Calculated properties

Compound  Space group  System  Functional  Result  measured
monoclinic Mn2Se3  C2/m  -  r²SCAN  formation energy -0.78 eV/atom  -
orthorhombic Y3Cu4Si4  Immm  -  r²SCAN  formation energy -0.68 eV/atom  -
TaNbO4  I41/a  -  G0W0 with spin-orbit coupling  calculated band gap 1.15 eV  -
Sc4GeTe4  C2/m  neutral Te vacancy  r2SCAN+rVV10  change of the net moment by a vacancy 0.00 μB  -
tetragonal ThAsTe  P4/nmm  -  HSE06 with spin-orbit coupling  narrowing of HSE06's band gap by spin-orbit coupling 0.00 eV  -
cubic In3VO6(111) surface  Ia-3  -  r²SCAN  surface energy 1.02 J/m2  -
rhombohedral BaSc17B36  R-3m  treated as non-magnetic  r²SCAN  formation energy -0.76 eV/atom  -
Pd3Se4  Fd-3m  (311) surface  r²SCAN  work function 5.44 eV  -
monoclinic La2Ir2Si(100) surface  C2/c  -  LDA  work function 2.90 eV  -
Ti3Sn2O10  Cmm2  -  r²SCAN  density 5.40 g/cm³; energy above competing phases 36 meV/atom; cohesive energy 5.97 eV/atom  -
triclinic Mn2FeWO6  P1  -  r2SCAN+U  density 6.53 g/cm³; energy above competing phases 33 meV/atom  -
monoclinic Hg8Cd7SbO16  C2/m  -  HSE06  net magnetic moment 0.00 μB/atom  -
chalcopyrite AgGaSe2  I-42d  -  HSE06  calculated least direct gap 1.40 eV; calculated band gap with spin-orbit coupling 1.35 eV  band gap = 1.83 eV (chalcopyrite, 300 K)
monoclinic rhodium(III) iodide  C2/m  hydrogen in an interstitial position  the study of a defect (r2SCAN+rVV10, against HSE06's band edges)  defect's formation energy in mid-gap, under the growth that favours it 1.81 eV  -
rhombohedral bismuth scandate  R3c  -  r²SCAN  static dielectric constant 35.2  -
tetragonal CrCo4(120) surface  I4/m  -  r²SCAN  work function 4.25 eV  -